With r²SCAN, we obtain for N_O in amorphous In-Zn oxide (In:Zn = 2:1) (q = -1, nitride configuration, d(N–Zn) = 2.05 Å, d(N–In) = 2.18, 2.18, 2.24 Å) (remark: a learned potential made the glass) a highest harmonic wavenumber of the defect with the host atoms frozen of 529 cm^-1 and a q$_{Bader}$ of that N of -1.53 e. Calculations on Mn substituting for Hf (MnHf) in baddeleyite-type hafnium dioxide (charge -1, spin 2, about C1 symmetry, nucleus: O with 3 Hf at 2.08 to 2.18 Å and 1 Mn at 2.26 Å, 2.26 Å from the atom with the most spin) with HSE yield a ¹⁷O isotropic hyperfine coupling constant of -10.8 MHz, an anisotropic part b of the ¹⁷O hyperfine interaction (A∥ = a$_{iso}$ + 2b) of -1.86 MHz, a ¹⁷O quadrupolar coupling constant C$_{Q}$ of -0.80 MHz, an EFG asymmetry parameter η of 0.24, a Voronoi spin population of the atom of 0.047 electrons and an atomic s spin population ρ$_{s}$ (PAW sphere) of 0.005 electrons. Calculations on the C-C pair ($\mathrm{C_{i}}$–$\mathrm{C_{i}}$) in carbon [Fd$\bar{3}$m] (charge +1, C2h symmetry, atom: one of the defect's two C, with 3 C as neighbours) with r²SCAN (remark: the defect has a further local mode, which wasn't calculated) yield an Einstein wavenumber ν̃_E in the stiffest direction with the remaining atoms held fixed of 1616 cm^-1, a second-highest vibrational wavenumber from the single-atom partial Hessian (all other atoms frozen) of 1356 cm^-1 and a single-atom vibrational frequency in the softest direction with all other atoms frozen of 652 cm^-1. Calculations on an In atom (bonded to 5 O; 2.60 Å from the defect) at interstitial H (charge +1; as a hydroxyl; nearest metals In at 2.6 Å, Zn at 2.7 Å, In at 2.7 Å, In at 2.7 Å and In at 2.8 Å) in amorphous mixed oxide of indium, gallium and zinc in the atomic proportions 2:1:2 with HSE06 on r2SCAN geometries (remark: such values missed their lab check, which had only other elements; a learned potential made the glass) yield an indium-115 quadrupolar coupling C_Q of -164 MHz.